DFT (PBE) predicts that SnSiO4 (Cmmm) (+2.4% biaxial strain in the (001) plane, other dimensions held) has an energy relative to the unstrained structure of 15.48 meV per atom and a mean biaxial stress (tension positive) of 9.924 GPa.
Stillinger-Weber (force field) predicts that a free-standing 2D crystal of WSSe (+2.4% biaxial strain in its plane) has an energy relative to the unstrained structure of 15.50 meV per atom and a mean in-plane 2D stress (positive = tensile) of 3.292 N/m.
revPBE+D3(BJ) predicts that CdK4P2 (R-3m) (+1% uniaxial strain along [0001]) has an energy relative to the unstrained structure of 0.362 meV per atom and a uniaxial stress σ (positive in tension) of 0.386 GPa.
PET-OMAD-S (machine-learned potential) predicts that PdAuSn8 (C222) (+2.25% shear strain between [001] and [100]) has an energy relative to the unstrained structure of 1.362 meV per atom and a shear stress of 0.803 GPa.
DFT (PBEsol) gives In2GeSiO7 (Cm) (-0.8% biaxial strain in the (100) plane) an energy relative to the unstrained structure of 1.075 meV per atom and a mean biaxial stress (tension positive) of -1.504 GPa.
non-SCC DFTB (tight binding) gives orthorhombic tridymite (SiO2) (C2221) (+1% biaxial strain in the (001) plane) an energy relative to the unstrained structure of 0.649 meV per atom and a mean biaxial stress (tension positive) of 0.752 GPa.
PET-MAD-S 1.6 (machine-learned potential) gives PtIrW2 (Pmm2) (-2.25% biaxial strain in the (100) plane) an energy relative to the unstrained structure of 27.90 meV per atom and a mean biaxial stress (tension positive) of -13.26 GPa.
DFT (PBEsol) predicts that Ga5AlN6 (R3) (-2.4% biaxial strain in the (0001) plane, other dimensions held) (remark: doubtful: two programs disagree under PBEsol) has an energy relative to the unstrained structure of 20.77 meV per atom.
MACE-MPA-0 (machine-learned potential) gives Hf3SiO8 (C2/m) (+2% biaxial strain in the (010) plane) an energy relative to the unstrained structure of 9.129 meV per atom and a mean biaxial stress (tension positive) of 6.216 GPa.
PET-OMat-S (machine-learned potential) gives corundum-type Ta2Mg4O9 (+1.5% biaxial strain in the (11-20) plane) an energy relative to the unstrained structure of 4.119 meV per atom and a mean biaxial stress (tension positive) of 3.880 GPa.
PET-OMAD-S (machine-learned potential) predicts that wurtzite InAs (P63mc) (+1.5% biaxial strain in the (0001) plane) has an energy relative to the unstrained structure of 4.101 meV per atom and a mean biaxial stress (tension positive) of 1.522 GPa.
CHGNet 0.3.0 (machine-learned potential) gives Pb2TaScGe2 (C2) (+4.5% biaxial strain in the (100) plane, other dimensions held) an energy relative to the unstrained structure of 43.61 meV per atom and a mean biaxial stress (tension positive) of 6.217 GPa.
MACE-MPA-0 (machine-learned potential) predicts that Al3Sc4N7 (Immm) (+2.4% biaxial strain in the (001) plane, other dimensions held) has an energy relative to the unstrained structure of 18.75 meV per atom and a mean biaxial stress (tension positive) of 11.51 GPa.
rev-vdW-DF2 predicts that SnWTe4 (P-6m2) (-3% biaxial strain in the (0001) plane) (remark: doubtful) has an energy relative to the unstrained structure of 13.82 meV per atom.
PET-OMat-S (machine-learned potential) gives hexagonal RbMgF3 (P63/mmc) (-1.2% biaxial strain in the (0001) plane) an energy relative to the unstrained structure of 1.599 meV per atom and a mean biaxial stress (tension positive) of -1.465 GPa.
PET-OMAD-S+D3(BJ) (machine-learned potential) predicts that GaInSe2 (P-6m2) (-1.6% biaxial strain in the (0001) plane) has an energy relative to the unstrained structure of 4.049 meV per atom and a mean biaxial stress (tension positive) of -1.666 GPa.
DFT (PBEsol) gives Sn5SiGe6 (P3m1) (+1% biaxial strain in the (11-20) plane) (remark: doubtful) an energy relative to the unstrained structure of 1.235 meV per atom.
Stillinger-Weber (force field) predicts that ZnHgSe2 (P3m1) (+1.2% uniaxial strain along [1-100]) has an energy relative to the unstrained structure of 0.820 meV per atom and a uniaxial stress σ (positive in tension) of 0.884 GPa.
DFT-LDA predicts that ZnMg3O4 (Pm-3m) (+2% biaxial strain in the (001) plane, other dimensions held) has an energy relative to the unstrained structure of 8.956 meV per atom and a mean biaxial stress (tension positive) of 7.246 GPa.
r2SCAN meta-GGA gives TiSnBa2O6 (P4/mmm) (-1.6% biaxial strain in the (001) plane) an energy relative to the unstrained structure of 7.619 meV per atom and a mean biaxial stress (tension positive) of -5.867 GPa.
PET-OMat-S (machine-learned potential) predicts that Ni3Co2Fe5 (P2/m) (+1% uniaxial strain along [010]) has an energy relative to the unstrained structure of 0.406 meV per atom and a uniaxial stress σ (positive in tension) of 1.063 GPa.
MACE-MPA-0+D3(BJ) (machine-learned potential) predicts that MgCd3Se4 (Amm2) (+1.5% uniaxial strain along [100]) has an energy relative to the unstrained structure of 0.682 meV per atom and a uniaxial stress σ (positive in tension) of 0.515 GPa.
MACE-MPA-0+D3(BJ) (machine-learned potential) gives Sc2InAl2N5 (I4/mmm) (-2% uniaxial strain along [001]) an energy relative to the unstrained structure of 4.766 meV per atom and a uniaxial stress σ (positive in tension) of -7.507 GPa.
PET-OMat-S (machine-learned potential) predicts that Ni4GeSi3 (Pm) (+1.5% biaxial strain in the (001) plane) has an energy relative to the unstrained structure of 3.780 meV per atom and a mean biaxial stress (tension positive) of 3.196 GPa.